wurtzite GaN (P63mc), N-site vacancy, charge +3, atom: N with 4 Ga at 1.87 to 1.99 Å, 3.2 Å from the defect; PBEsol ΔSCF on r²SCAN geometries (remark: such values missed their lab check); N 1s binding energy shift with respect to the pristine bulk: 1.32 eV
α-cristobalite SiO2(101) surface with 4.9 single silanol groups per nm², N atom (in a molecule with no bond to the surface; bonded to 3 C; accepting an H bond from O) of intact adsorbed NEt3, surface concentration Γ = 0.61 nm⁻²; PBEsol ΔSCF on r²SCAN+rVV10 geometries (remark: not checked against measurements); core-level N 1s binding-energy shift (relative to N bonded to 3 C in gaseous NEt3): 0.97 eV
InGaZnO4 (P2/m), N on O's site next to Si on Ga's site, Ga and Zn ordered in rows, charge +2, on the O site with 2 Ga at 1.90 Å and 2 Zn at 1.99 to 2.34 Å, atom: N with 1 O at 1.59 Å, 1 Si at 1.74 Å, 1 Ga at 2.01 Å and 1 Zn at 2.06 Å, part of the defect; HSE06 ΔSCF on r²SCAN geometries (remark: such values missed their lab check); ΔEB(N 1s) relative to N_O (q = -1): 4.16 eV
β-Si3N4, P on the Si site complexed with C on the N site, charge 0, on the N site with 3 Si at 1.73 to 1.74 Å, atom: N with 1 P at 1.69 Å and 2 Si at 1.76 to 1.78 Å, 1.7 Å from the defect; HSE06 ΔSCF on r²SCAN geometries (remark: such values missed their lab check); N 1s core-level shift relative to the same site in the perfect crystal: 0.65 eV; N 1s core-level shift with respect to the site-averaged pristine bulk value: 0.75 eV
sinoite (Si2N2O), O-site vacancy complexed with a N-on-O antisite defect, charge +1, atom: N with 3 Si at 1.65 to 1.76 Å, 2.7 Å from the defect; r²SCAN ΔSCF (remark: such values missed their lab check); N 1s binding energy shift with respect to the pristine bulk: 1.42 eV; initial-state N 1s binding-energy shift with respect to the pristine crystal: 1.56 eV; final-state relaxation contribution to the N 1s BE shift from the perfect-lattice value: -0.14 eV
wurtzite AlN (P63mc), vanadium (V, which isn't a vacancy) on Al's site, charge +2, atom: N with 1 V at 1.83 Å and 3 Al at 1.98 Å, 1.8 Å from the defect; PBEsol ΔSCF on r²SCAN geometries (remark: such values missed their lab check); N 1s binding energy shift with respect to the pristine bulk: 1.79 eV
MgO (Fm-3m), O-site vacancy complexed with N on the O site, charge +1, atom: N with 6 Mg at 2.03 to 2.14 Å, part of the defect; PBEsol ΔSCF on r²SCAN geometries (remark: such values missed their lab check); ΔEB(N 1s) relative to N_O (q = -1): 1.14 eV
(2×2) phase of fcc-site O on Ir(111) at 1/4 ML coverage, N atom (bonded to 2 C and Zr; N-C 1.45 Å, N-Zr 2.11 Å) of intact adsorbed ZrCp(NMe2)3, surface concentration Γ = 0.98 nm⁻²; RPBE ΔSCF on r²SCAN+rVV10 geometries (remark: not checked against measurements; the hole is probably overscreened in this small cell; a charge-transfer final state, so the main line may lie higher); shift in nitrogen 1s binding energy from that of nitrogen bonded to 2 C and Zr in gaseous cyclopentadienyl tris(dimethylamino)zirconium, after addition of the adsorbate-free surface's work function: 0.27 eV
uncovered (110) face of molybdenum, N atom (in H3N2; bonded to H and N, and to 2 Mo of the surface) of the adsorbed product of the step N2H4 → NHNH2* + H* (N2H4 dissociates at a bond to H), surface concentration Γ = 0.89 nm⁻²; PBEsol ΔSCF on r²SCAN+rVV10 geometries (remark: not checked against measurements; the product may have lower forms); N 1s core-level shift relative to N bonded to 2 H and one N in gas-phase N2H4 after adding the work function of the adsorbate-free surface: -1.86 eV
clean Si(100)-p(2×2) surface with asymmetric dimers, N atom (bonded to O and N, and to Si of the surface) of intact adsorbed N2O, surface concentration Γ = 0.85 nm⁻²; PBEsol ΔSCF on r²SCAN+rVV10 geometries (remark: not checked against measurements; at best metastable, as a reacted form is lower; less sure, as electrons probably drifted into a level that the hole pulls down); core-level N 1s binding-energy shift (relative to N bonded to N and O in gaseous N2O): -5.59 eV
amorphous HfO2 with 6.7 OH per nm², N atom (in C6H18HfN3; bonded to 2 C and Hf, and to Hf of the surface) of the adsorbed product of the step O-H* + Hf(NMe2)4 → O-Hf(NMe2)3* + HNMe2, coverage 0.84 per nm²; HSE06 ΔSCF on r²SCAN+rVV10 geometries (remark: not checked against measurements; one small patch, and a learned potential made the glass; the product may have lower forms); N 1s binding energy shift relative to N bonded to 2 C and one Hf in gas-phase TDMAH: -0.55 eV
uncovered (0001) face of ruthenium, N atom (bonded to 2 H and C, and to Ru of the surface) of intact adsorbed MeNH2, surface concentration Γ = 0.99 nm⁻²; r²SCAN ΔSCF on r²SCAN+rVV10 geometries (remark: not checked against measurements); core-level N 1s binding-energy shift (relative to N bonded to 2 H and C in gaseous MeNH2, after adding the adsorbate-free surface's work function): -0.22 eV; initial-state part of the N 1s shift (relative to N bonded to 2 H and C in gaseous MeNH2, after adding the adsorbate-free surface's work function): 3.12 eV; final-state (screening) part of the N 1s shift (relative to N bonded to 2 H and C in gaseous MeNH2, after adding the adsorbate-free surface's work function): -3.34 eV
Al2O3 (amorphous, 7.2 surface OH per nm²), N atom (bonded to 2 C and Si, and to Al of the surface) of intact adsorbed SiMe3(NMe2), surface concentration Γ = 0.90 nm⁻²; PBEsol ΔSCF on r²SCAN+rVV10 geometries (remark: not checked against measurements; one small patch, and a learned potential made the glass; the surface is metastable, as it has a lower form); N 1s binding energy shift vs. N bound to 2 C and Si in gas-phase DMATMS: 1.08 eV
4H-SiC, N on the C site complexed with a C-on-Si antisite defect, 4H polytype, charge +1, on the Si site with 4 C at 1.88 to 1.89 Å and the C site with 4 Si at 1.88 to 1.90 Å, atom: N with 3 Si at 1.78 Å, part of the defect; PBEsol ΔSCF on r²SCAN geometries (remark: such values missed their lab check); ΔEB(N 1s) relative to N_C (q = +1): -1.51 eV